Computed values

Task: estimate the HSE06 result for a defect pair of vanadium replacing Si and the C self-interstitial in 4H-CSi in P6_3mc (4H polytype, charge +2, spin 1/2, on the quasi-cubic site of Si, about Cs symmetry, nucleus: V with 5 C at 1.78 to 2.13 Å and 3 Si at 2.47 to 2.56 Å, part of the defect and with the most spin) (remark: not checked against measurements).
Answer: C_Q(⁵¹V) -10.5 MHz and η_EFG 0.39

Q: What does RPBE on r²SCAN+rVV10 geometries give for a wurtzite-structured Al0.67Sc0.33N(0001) thin film with ruthenium (0001) top and bottom electrodes shorted together (8 cation planes thick, ordered alloy with zigzag chains of the rarer cation, hcp Ru strained to fit the film, abrupt single-domain model, with 1/3 N removed for each outermost cation at its top interface, polarized toward the top interface) (remark: the same calculation in HSE06 missed its lab check)?
A: The conduction-band offset from the electrode Fermi level (P away from the interface) is 1.19 eV, the electron barrier height for polarization directed toward the interface is 0.71 eV, the Schottky barrier for holes Φ_Bp (P away from the contact) is 1.67 eV and the hole Schottky barrier height with polarization pointing toward the interface is 2.15 eV.